formula  space group  functional  E_form [eV atom⁻¹]
HgBe₄S₃Se₂  Imm2  PBEsol  -0.75
SrRuO₃  P6₃mc  HSE06  -1.70